DFT results

PBEsol predicts that a Ge-on-Sn substitution (8-fold site) in yttrium scandium tin oxide (Y2Sc4Sn3O2) (space group I4/mmm) (1-in-9 replacement) (remark: doubtful: it relaxed to a cell whose proportions differ from the given one's by over 8%) has a mean density of states in a window of roughly ±0.4 eV centred on EF of 0.510 states/eV per atom.

optB88-vdW predicts that neutral Ba on the Sr site in Ba-Sr-Ca compound Ba2SrCa (space group F-43m) (32-atom host supercell) has a mean density of states in a window of roughly ±0.4 eV centred on EF of 1.484 states/eV per atom.

r²SCAN predicts that a neutral Nb vacancy defect (site 3 of 3) in niobium tungsten vanadium carbide (Nb3WV2C6) (space group Pm) (24-atom host supercell) has a mean density of states in a window of roughly ±0.4 eV centred on EF of 0.365 states/eV per atom.

HSE06 predicts that Cu2HgSnSe2Te2 (space group C2) has a mean density of states in a window of roughly ±0.4 eV centred on EF of 0.039 states/eV per atom.

HSE06 predicts that Pt substituting for Pd (site 3 of 5) in WPd12Sn3 (space group P4/mmm) (4.17% Pt) has a mean density of states in a window of roughly ±0.4 eV centred on EF of 0.396 states/eV per atom.

SG4 predicts that a neutral Ni self-interstitial in Pt-Ni-Cu-Al compound Pt2Ni2Cu2Al9 (space group P3m1) (45-atom host supercell) has a mean density of states in a window of roughly ±0.4 eV centred on EF of 0.244 states/eV per atom.

AM05 gives a neutral Al vacancy defect (next to 6 Al, 4 Ni and 4 Pt) in Pt-Ni-Cu-Al compound Pt3Ni2CuAl6 (space group Cmmm) (24-atom host supercell) a mean density of states in a window of roughly ±0.4 eV centred on EF of 0.379 states/eV per atom.

r2SCAN+SOC predicts that a Hf-on-Y substitution in Ca-Y-In compound CaYIn6 (space group P4/mmm) (1-in-4 replacement) has a mean density of states in a window of roughly ±0.4 eV centred on EF of 0.432 states/eV per atom.

PBEsol+SOC gives the Zr-Ta-Co-Ni compound ZrTaCoNi3 (space group R3m) (remark: doubtful: the average over energy may be far from the value at the Fermi level itself, and can even change the other way) a mean density of states in a window of roughly ±0.4 eV centred on EF of 1.142 states/eV per atom.

AM05 gives a Ta-on-Ti substitution in B11 TiAg (space group P4/nmm) (1-in-16 replacement) a mean density of states in a window of roughly ±0.4 eV centred on EF of 0.632 states/eV per atom.

HSE12s gives neutral Al on the Fe site (site 1 of 3) in Fe-Zn-Al compound Fe3ZnAl4 (space group P4/mmm) (32-atom host supercell) a mean density of states in a window of roughly ±0.4 eV centred on EF of 0.227 states/eV per atom, a spin polarization near the Fermi level of -15.42 %, a net magnetic moment of the simulation cell (spin only) of 14.82 μB and a max. atomic spin moment ms of 2.971 μB.

HSE06 gives MgZr3Pt2PdIn2 (space group Cm) a mean density of states in a window of roughly ±0.4 eV centred on EF of 0.336 states/eV per atom.

r²SCAN predicts that the Ba-Sr-Ca-Zn compound Ba5Sr3Ca2Zn2 (space group Imm2) has a mean density of states in a window of roughly ±0.4 eV centred on EF of 1.194 states/eV per atom, a G_VRH of 7.94 GPa, an isotropic Young's modulus in the Voigt–Reuss–Hill (VRH) scheme of 19.86 GPa, an energy relative to the composition-weighted average of Ba4CaZn and Sr4CaZn in their P4/mmm forms of -2.014 meV atom⁻¹, a Poisson's ratio (Voigt–Reuss–Hill average) of 0.251 and a longitudinal wave velocity of the polycrystalline aggregate of 2.681 km/s.

HSEsol gives a W-on-Mo substitution (8-fold site) in Ta-Mo compound TaMo4 (space group I4/mmm) (1-in-20 replacement) a mean density of states in a window of roughly ±0.4 eV centred on EF of 0.340 states/eV per atom.

PBEsol predicts that the Zr-V-Fe compound Zr2VFe3 (space group R-3m) has a mean density of states in a window of roughly ±0.4 eV centred on EF of 1.028 states/eV per atom, a spin polarization near the Fermi level of -19.80 % and a max. atomic spin moment ms of 0.868 μB.

r²SCAN gives an In-on-Au substitution in Zr-Au compound ZrAu (space group P4/nmm) (1-in-16 replacement) a mean density of states in a window of roughly ±0.4 eV centred on EF of 0.492 states/eV per atom.